{"formula": "BAl2AsSb2", "sg": "I-4m2", "xc": "PET-OMAD-S+D3(BJ) (machine-learned potential)", "remark": "without LO-TO splitting", "highest phonon wavenumber at q = 0 (without LO–TO splitting) [cm-1]": 519}
{"formula": "gallium antimonide", "case": "+2.25% uniaxial deformation along [111]", "xc": "PBEsol on HSE06 bands+SOC", "μn (directional avg., T = 300 K) [cm²/Vs]": 41740, "electron mobility along the stress direction at 300 K [cm²/Vs]": 39940, "electron mobility μe at 300 K averaged over directions normal to the stress axis [cm²/Vs]": 42640, "μp at 300 K (isotropic average) [cm²/Vs]": 2705, "300 K mobility of holes in the loading direction [cm²/Vs]": 681.8, "mean transverse hole mobility μh (⊥ loading axis, T = 300 K) [cm²/Vs]": 3717, "measured": "unstrained GaSb (F-43m): hole mobility 0.085 m²/(V s) (300 K, pure); unstrained GaSb (sphalerite, F-43m): electron mobility 4000 cm²/(V s) (298 K)"}